DFT results

layered hexagonal (held flat) ZnO with Na on 8.33% of the cation sites and Sc on 8.33% of the cation sites, stress-free, one quasi-random Zn40Na4Sc4O48 cell by r2SCAN+rVV10 -> effective coordination number of O 4.4, mean bond length of O 2.040 Å
hydroxylated wurtzite ZnO(10-10), with 3.0 terminal OH, 3.0 bridging OH and 3.0 H2O per nm², etch step *Zn + *OH + HF(g) → *Zn-F + H2O(g) (HF turning OH into H2O), 1.34 nm² cell by r2SCAN+rVV10 -> length of the new Zn-F bond in the product 1.92 Å
amorphous 3:1:2 indium-gallium-zinc oxide, Ga atom (bonded to 5 O; 2.49 Å from the defect) at an O vacancy with one H 2.8 Å away (charge -1; as H on metal; the missing O was bonded to 2 In, 1 Ga and 1 Zn; the metals nearest to the vacant site are In at 1.5 Å, In at 2.1 Å, Zn at 2.2 Å, Ga at 2.2 Å and Ga at 3.4 Å) by LAK on r2SCAN geometries (remark: such values missed their lab check; a learned potential made the glass; metals trap two of the electrons, and in HSE06 such forms are almost never as stable as charge +1) -> quadrupole coupling C_Q of ⁷¹Ga -23.8 MHz
TaSi$_2$ in P6$_2$22, C40 structure, in tension along [2-1-10], other stresses relaxed by DFT (r2SCAN) -> Young's modulus (at small strain) 356 GPa
amorphous 2:3:1 indium-gallium-zinc oxide, O atom (bonded to 2 In and 1 Ga; 3.65 Å from the defect) at an O vacancy (charge 0; the missing O was bonded to 1 In and 2 Ga; nearest metals In at 1.6 Å, Ga at 1.8 Å, Ga at 2.1 Å, In at 2.9 Å and In at 3.6 Å) by DFT (r2SCAN) (remark: such values missed their lab check; a learned potential made the glass) -> quadrupole coupling C_Q of ¹⁷O 3.94 MHz, field-gradient asymmetry η 0.54
Cl-capped Si(111) with Cl bonded 1:1 to the top-layer Si atoms, C atom (in C4H10AlO; bonded to 3 H and C; one of 2 alike) of reacted AlMe2(OiPr) (split into C4H10AlClO (with Cl from the slab, with no bond to the surface) and CH3 (on Si)), coverage 0.87 per nm² by r2SCAN ΔSCF on r2SCAN+rVV10 geometries (remark: its lab check passed, but had no case like this; other products may be lower) -> core-level C 1s binding energy (from the vacuum level of the adsorbate-free surface, calibrated to one measured line) 289.56 eV
HfSiO4 in I41/amd, Si on Hf's site next to interstitial H, in its lowest form at each charge by DD-r2SCAN (remark: not checked against measurements) -> relaxation volume (charge -1, Fermi level at the valence band top) 8.7 Å³, relaxation volume (charge -1, Fermi level at the conduction band bottom) 4.8 Å³, slope of the formation energy with tensile biaxial strain in the (001) plane (charge -1, Fermi level at the valence band top) -195 meV/%, slope of the formation energy with tensile strain under uniaxial stress along [100] (charge -1, Fermi level at the valence band top, minimum over orientations) -120 meV/%, slope of the formation energy with tensile strain under uniaxial stress along [100] (charge -1, Fermi level at the valence band top, maximum over orientations) -65 meV/%
interstitial In in amorphous La$_2$O$_3$, charge +2, mean over cells' lowest sites by DFT (r2SCAN) (remark: a learned potential made the glass; an electronic state is unsure) -> Bader charge of In 1.16 e, net spin moment 1 μB
OH-terminated α-cristobalite SiO$_2$(101) bearing 4.9 single Si–OH groups per square nanometer, O atom (in CoHO2; bonded to H and O) of the adsorbed product of the step O-Co(C5H5)* + H2O2 → O-Co(OOH)* + CpH (earlier: CoCp2 binds at O-H and loses Cp as CpH), coverage 0.61 per nm² by r2SCAN ΔSCF on r2SCAN+rVV10 geometries (remark: its lab check passed, but had no case like this; the product may have lower forms) -> core-level O 1s binding energy (from the vacuum level of the adsorbate-free surface, calibrated to one measured line) 538.37 eV, core-level O 1s binding-energy shift (relative to the substrate's own line) 0.40 eV, initial-state part of the O 1s shift (relative to the substrate's own line) 0.86 eV, final-state (screening) part of the O 1s shift (relative to the substrate's own line) -0.46 eV
amorphous InGaZnO$_4$ with a surface OH density of 6.9 nm⁻², band of the W-O stretch of O bonded to Ga and W (mixed with the Ga-O stretch of O bonded to Ga and W; one mode per cell) at the reacting site before the step O-H* + O-WF5* → (O)2WF4* + HF (earlier: WF6 binds at O-H and loses F as HF), 1.2 nm² cell by r2SCAN+rVV10 (remark: such values missed their lab check in r2SCAN+rVV10; one small patch, and a learned potential made the glass) -> harmonic wavenumber 872 cm-1, harmonic wavenumber with D in place of H 874 cm-1
CO$_2$* on Ir(100) by r2SCAN+rVV10//rev-vdW-DF2 (remark: the same calculation in rev-vdW-DF2 missed its lab check on binding energies) -> harmonic free energy of adsorption at 10 Pa (200 °C) 0.60 eV, harmonic free energy of adsorption at 10 Pa (300 °C) 0.86 eV, harmonic free energy of adsorption at 10 Pa (400 °C) 1.11 eV
tetragonal HfO$_2$:Sr,Ta (P42/nmc, 6.25% Sr and 12.5% Ta relative to all cations), stress-free, one quasi-random Hf26Ta4Sr2O64 cell by hybrid DFT (HSE06) (remark: the same calculation in r2SCAN+rVV10 missed its lab check; the tetragonal cell is distorted, and is tetragonal only on average) -> mean static permittivity (at fixed strain) 28.4, lowest principal static permittivity (at fixed strain) 24.0, middle principal static permittivity (at fixed strain) 29.6, highest principal static permittivity (at fixed strain) 31.5
InAl$_7$N$_8$ in Cm, lithium at the indium position (Li$_\text{In}$), an ordered alloy by DFT (r2SCAN) -> unpaired electrons (charge -1) 1, unpaired electrons (charge -2) 0.0
B1-phase AlN with Fe occupying 8.33% of cation sites, stress-free, one quasi-random Al44Fe4N48 cell by HSE06 on r2SCAN+rVV10 geometries (remark: not checked against measurements; an electronic state is unsure) -> highest filled level relative to the wurtzite phase's (aligned at the anions) 0.53 eV, lowest empty level relative to the wurtzite phase's (aligned at the anions) -0.63 eV
amorphous In-Ga-Zn oxide (In:Ga:Zn = 3:2:1), Zn atom (bonded to 4 O; 3.68 Å from the defect) at an O vacancy (charge +2; the missing O was bonded to 1 In, 1 Ga and 1 Zn; nearest metals In at 2.2 Å, Ga at 2.5 Å, Zn at 2.7 Å, Zn at 2.7 Å and In at 3.5 Å) by DFT (r2SCAN) (remark: such values missed their lab check; a learned potential made the glass; the sign means little, as η is near 1) -> quadrupole coupling C_Q of ⁶⁷Zn -20.1 MHz, field-gradient asymmetry η 0.94
the reaction Rh(C2H4)2(Cp)* → Rh(C2H4)(Cp)* + C2H4* on Rh(211) precovered with 1.7 (Cp) per nm², 1.78 nm² cell by RPBE//rev-vdW-DF2 (remark: the layer rearranges into a higher form than its reference, and a lower one may exist; an adsorbate's ring lies on the surface, and has nearly left its metal; an adsorbed state may be short-lived; the search may have missed a lower arrangement of the layer; the reactant is unbound in this method, so this means little) -> activation barrier from the adsorbed reactant 0.02 eV
hexagonal wurtzite ZnO with 2.08% anion-site Se doping, stress-free, Zn48O47Se cell, lowest unconstrained path found for polarization reversal in 48 formula units by r2SCAN+rVV10 (remark: not checked against measurements) -> switching barrier 63.3 meV per formula unit
Al(111) (clean surface), surface Al atom (bonded to 10 Al, and to Zn of the adsorbate; 2.3 Å below the adsorbate-free surface's top heavy atom) beside the adsorbed product of the step ZnEt* → Zn* + Et* (earlier: ZnEt2 dissociates at its bond to Et), coverage 0.91 per nm² by RPBE ΔSCF on r2SCAN+rVV10 geometries (remark: its lab check passed, but had no case like this; the product may have lower forms) -> core-level Al 2p3/2 binding energy (from the Fermi level, calibrated to one measured line) 72.63 eV, core-level Al 2p3/2 binding-energy shift (relative to the substrate's own line) -0.02 eV
the gas-phase protolysis Hf(CH3O)4 + CH3SH → Hf(CH3O)3(CH3S) + CH3OH by ωB97M-V//ωB97X-D3(BJ) (remark: this method missed its lab check on transition metals' reaction enthalpies) -> reaction enthalpy at 298 K 48.1 kJ/mol, Gibbs energy of reaction at 100 °C and 1 bar 44.0 kJ/mol, Gibbs energy of reaction at 200 °C and 1 bar 42.7 kJ/mol, Gibbs energy of reaction at 300 °C and 1 bar 41.3 kJ/mol, Gibbs energy of reaction at 400 °C and 1 bar 39.8 kJ/mol
cleavage of Si$_2$H$_6$* to 2 SiH$_3$* on Si-terminated tetragonal MoSi$_2$(112) at 6.5 nm⁻² Br precoverage, 1.24 nm² cell by rev-vdW-DF2 (remark: this method missed its lab check on clean surfaces' barriers; the layer has a lower arrangement that the search missed; the surface itself rearranges; DFT didn't follow the whole path) -> energy of the transition state relative to the gas-phase reactant 1.37 eV, energy of the transition state less that on the clean surface, both relative to the gas 1.19 eV
Bi_1 on Ta(110) by r2SCAN+rVV10 -> distance to the nearest Ta atom (at its lowest site) 2.87 Å, height above the clean surface's outermost atom (at its lowest site) 2.28 Å, Bader charge (at its lowest site) -0.52 e, magnitude of its Hirshfeld spin moment (at its lowest site) 0.00 μB
fully passivated Ge(100)-2×1 with one SH on each dimer atom along one side of the row and one H on each along the other, band of the rock of CH3 bonded to Si (mixed with the antisymmetric Si-C stretch of CH3 bonded to Si; bend of SH bonded to Ge; the 2nd highest in wavenumber of 3 such; 2 modes per cell) at the reacting site after the step S-H* + SiMe3(NMe2) → S-SiMe3* + HNMe2, 1.3 nm² cell by DFT (PBEsol) (remark: not checked against measurements; the product may have lower forms; rough, from few k-points) -> infrared intensity (per cell, summed over both in-plane directions) 28 km/mol
V_O–N complex near the a-HfO$_2$/a-InGa$_3$Zn$_2$O$_8$ interface, 1.4 Å into the amorphous InGa3Zn2O8 from interface 1 by TASK (remark: one site in one model; shallow levels aren't counted; the passivant doesn't stay bonded at the defect; includes a wider rearrangement of the stack; a more oxidized form may be more stable; its depth differs with its charge) -> stable charge with the Fermi level at the VBM of amorphous InGa3Zn2O8 5 e, stable charge with the Fermi level at the CBM of amorphous InGa3Zn2O8 -1 e
zinc-blende SiGe, hydrogen–vacancy defect pair (H$_\text{i}$–V$_\text{Ge}$), an ordered alloy, net spin 1 μB at charge 0 and 0 μB at charge -1 by r2SCAN + one-dimensional multiphonon theory with HSE06 coupling (remark: the same atoms are lower as another defect; the spin is unsure; a lower electronic state was found; the carrier changes its orbital on the way; from an extrapolated curve; such values missed their lab check badly, and real capture can be far faster) -> direct multiphonon capture cross-section at 300 K (electron capture at charge 0) 9.6e-16 cm²
Si3N4 on the polar faces of Al0.25Ga0.75N, Al atom (bonded to 4 N at 1.80 to 1.95 Å; 3.7 Å from the defect's centre; 1.4 Å into the Al0.25Ga0.75N from the interface at the N face (000-1) of Al0.25Ga0.75N) at interstitial H (charge -1; 4.6 Å into the Al0.25Ga0.75N from the interface at the N face (000-1) of Al0.25Ga0.75N) in a stack by PBEsol ΔSCF on HSE06 geometries (remark: atoms' shifts narrowly missed their lab check; one small model of the interface; the frozen core made Al's shifts 12% off in test molecules) -> core-level Al 2p binding-energy shift (relative to the same atom without the defect) -0.53 eV, initial-state part of the Al 2p shift (relative to the same atom without the defect) -0.52 eV, final-state (screening) part of the Al 2p shift (relative to the same atom without the defect) -0.01 eV
(11-20) 4H-SiC with a nitrided SiO$_2$ dielectric, Si atom (bonded to 1 H at 1.49 Å and 4 O at 1.67 to 1.75 Å; bonded to the added H; 3.5 Å into the amorphous SiO2 from the interface) at interstitial H (charge -1; 3.5 Å into the amorphous SiO2 from the interface) in a stack by PBEsol ΔSCF on HSE06 geometries (remark: atoms' shifts narrowly missed their lab check; one small model of the interface; the frozen core made Si's shifts 12% too large in test molecules) -> core-level Si 2p binding-energy shift (relative to the same atom without the defect) -2.18 eV, initial-state part of the Si 2p shift (relative to the same atom without the defect) -1.94 eV, final-state (screening) part of the Si 2p shift (relative to the same atom without the defect) -0.24 eV
InP(110) (clean surface), O atom (bonded to P of the surface) of adsorbed atomic O, coverage 0.68 per nm² by PBEsol ΔSCF on r2SCAN+rVV10 geometries (remark: not checked against measurements) -> core-level O 1s binding-energy shift (relative to O bonded to 2 H in gaseous H2O) -5.74 eV
bare Ru(0001), C atom (bonded to H, 2 C and Mo, and to Ru of the surface; C-C 1.43 Å, C-Mo 2.38 Å, C-surface Ru 2.49 Å) of intact adsorbed Mo(C6H6)2, coverage 0.99 per nm² by r2SCAN on r2SCAN+rVV10 geometries (remark: partly dissociated, with a bond stretched by over 18%; at best metastable, as a reacted form is lower) -> Bader charge of C (ground state) -0.23 e, Bader charge of C (with the core hole, counting its charge) -1.30 e, adsorbate's gain of Bader electrons with the core hole (which overstates the charge transfer) 0.85
HfZrO$_4$ in Pc, gallium–carbon defect pair (Ga$_\text{Hf}$–C$_\text{O}$), polar orthorhombic phase, Hf and Zr in alternate (001) planes, charge 0, spin 1/2, on the O site with 2 Hf and 1 Zr at a mean 2.11 Å, about C1 symmetry, nucleus: O with 1 C at 1.44 Å, 1 Hf at 2.11 Å and 2 Zr at 2.24 to 2.83 Å, 1.44 Å from the atom with the most spin by r2SCAN on HSE06 geometries (remark: this charge is never the stable one) -> quadrupole coupling eQVzz/h of ¹⁷O -7.40 MHz, net spin on the atom (in its Voronoi cell) 0.072 electrons
product complex of the gas-phase abstraction Pt(CH3)3Cp + F → Pt(CH2)(CH3)2Cp + HF, doublet by r2SCAN-D4//ωB97X-D3(BJ) (remark: not checked against measurements) -> enthalpy at 298 K relative to the separated reactants -197.1 kJ/mol
an intermediate of the gas-phase ligand exchange Ir(CH3)3F3 + Al(CH3)3 → Ir(CH3)4F2 + Al(CH3)2F, doublet, whose only reacting bonds are the old Al-C and the new Al-F, off the path by ωB97M-V//ωB97X-D3(BJ) (remark: not checked against measurements; strong spin-orbit coupling is left out) -> enthalpy at 298 K relative to the separated reactants -189.1 kJ/mol
amorphous In-Ga oxide (In:Ga = 1:2), O atom (bonded to 1 In and 2 Ga at 1.80 to 2.14 Å), defect-free, quenched sample 8 by DFT (r2SCAN) (remark: such values missed their lab check; a learned potential made the glass) -> quadrupole coupling C_Q of ¹⁷O 4.75 MHz, field-gradient asymmetry η 0.74